Simulation summary

dibismuth trimolybdenum dodecaoxide (P21/c, no. 14), oxygen-site chlorine, Wyck. 4e, frac. coords [0.38, 0.21, 0.43] | HSE06 hybrid DFT | trap level E_t − E_v (+1/0) 2.80 eV | trap depth E_c − E_t (+1/0) 0.88 eV